When HfZrNb2O8 in P-4m2 (+1% biaxial strain in the (001) plane) is calculated with DFT (PBE), the lattice constant a is 3.622 Å, the lattice constant c is 10.27 Å, the density is 7.191 g/cm³, the mean distance to the nearest neighbour is 2.065 Å, the shortest distance from Zr to its first shell of neighbours is 2.082 Å and the longest distance from Zr to its first shell of neighbours is 2.082 Å.
We ran DFT (PBE) on CoNi3Si4 in Pmc21 (+1.6% isotropic strain within the (001) plane) and found that its lattice constant a is 3.289 Å, its lattice constant b is 11.64 Å, its lattice constant c is 5.136 Å, its density is 5.865 g/cm³, its mean distance to the nearest neighbour is 2.289 Å and its shortest distance from Si to its first shell of neighbours is 2.265 Å.
When Ag4PdCuSn2 in Pm (+1.5% biaxial strain in the (001) plane) is calculated with DFT (PBEsol), the lattice constant a is 5.064 Å, the lattice constant b is 4.719 Å, the lattice constant c is 5.763 Å, the density is 10.12 g/cm³, the mean distance to the nearest neighbour is 2.824 Å and the shortest distance from Sn to its first shell of neighbours is 2.831 Å.
When W3MoS4Se4 in Pmm2 is calculated with rev-vdW-DF2, the lattice constant a is 3.234 Å, the lattice constant b is 12.72 Å, the lattice constant c is 5.603 Å, the density is 7.861 g/cm³, the mean distance to the nearest neighbour is 2.479 Å and the shortest distance from S to its first shell of neighbours is 2.421 Å.
We ran DFT (PBE) on Cr3FeCo3B7 in Cmcm and found that its lattice constant a is 2.956 Å, its lattice constant b is 17.75 Å and its lattice constant c is 8.850 Å.
When CsKPb2I6 in P4/mmm is calculated with DFT (PBEsol), the lattice constant a is 6.252 Å, the lattice constant c is 12.50 Å, the density is 4.580 g/cm³ and the mean distance to the nearest neighbour is 3.379 Å.
When Fe3CoPdNi7 in Pmm2 (+0.75% isotropic strain within the (001) plane) is calculated with DFT (PBEsol), the lattice constant a is 3.553 Å, the lattice constant b is 3.594 Å, the lattice constant c is 10.40 Å, the density is 9.302 g/cm³, the mean distance to the nearest neighbour is 2.458 Å and the shortest distance from Fe to its first shell of neighbours is 2.429 Å.
When InGa2Al2Sb5 in R3m is calculated with DFT (PBE), the lattice constant a is 4.458 Å, the lattice constant c is 54.66 Å, the density is 4.856 g/cm³, the mean distance to the nearest neighbour is 2.708 Å, the shortest distance from Al to its first shell of neighbours is 2.687 Å and the longest distance from Al to its first shell of neighbours is 2.718 Å.